DFT results

wurtzite GaN with 33.3% Zn and 16.7% Nb on the cation sublattice, 0 GPa, one Ga24Zn16Nb8N48 quasirandom supercell, spatially uniform +P to −P switching through P6_3/mmc by HSE06 on r²SCAN+rVV10 geometries -> calculated band gap (at the transition state) 2.32 eV
antipolar orthorhombic (Pbca) HfO2 doped with 6.25 cat.% B, charge-compensated by oxygen vacancies on 1.56% of the O sites, zero pressure, one Hf30B2O63 SQS by DFT (PBEsol) (remark: not checked against measurements) -> calculated band gap (counting any defect levels) 3.81 eV